DFT results

compound & case & method & remark & thermodynamically stable charge state with the Fermi level at the Si valence band maximum [e] & equilibrium charge state at E_F = E_C in Si [e] \\
\hline
N_Si + H near the Si2N2O/Si(001) interface & 3.9 Å into the Si from interface 1 & HISS & one site in one model; shallow levels aren't counted; includes a wider rearrangement of the stack & 2 & 0.00 \\
S_Si + H near the Si3N4/Si(001) interface & 3.3 Å into the Si from interface 1 & HISS & one site in one model; shallow levels aren't counted; includes a wider rearrangement of the stack & 1 & -1 \\
P_Si + H near the Si4O5N2/Si(001) interface & 1.0 Å into the Si from interface 1 & hybrid DFT (HSE06) & one site in one model; shallow levels aren't counted & 2 & 0.00 \\
B_Si + H near the HfO2/Si(001) interface & 0.0 Å into the amorphous HfO2 from interface 1, the upper (001) face of Si against HfO2 & HISS & one site in one model; shallow levels aren't counted; the passivant doesn't stay bonded at the defect; includes a wider rearrangement of the stack & 2 & 0.00 \\
V_Si near the Al2O3/Si(001) interface & 4.6 Å into the Si from interface 1, the upper (001) face of Si against Al2O3, at a site bonded to 4 Si & TASK & one site in one model; shallow levels aren't counted; the defect moves or rebonds away from this site; a nearby site is lower; a lower state of another sort isn't counted; includes a wider rearrangement of the stack & 0.00 & -2 \\
near-interface H interstitial in SiO2/Si(001) & 0.5 Å into the Si from interface 1, bonded to 1 O at charge +1, bonded to 1 Si at charge -1 & DFT (r2SCAN) & one site in one model; shallow levels aren't counted; its depth differs with its charge & 1 & -1 \\
H_i near the interfaces of the HfO2/SiO2/Si(110) stack & 1.8 Å into the amorphous SiO2 from interface 1, the upper (110) face of Si against SiO2, bonded to 1 O at charge +1, bonded to 1 Hf + 1 Si at charge -1 & HISS & one site in one model; shallow levels aren't counted; its depth differs with its charge & 1 & -1 \\
V_O near the interfaces of a ZrO2/SiO2 bilayer on Si(001) & 0.8 Å into the amorphous SiO2 from interface 3, the second interface of SiO2 with ZrO2, at a site bonded to 1 Si + 2 Zr & TASK & one site in one model; shallow levels aren't counted; a nearby site is lower; a lower state of another sort isn't counted & 2 & 0.00 \\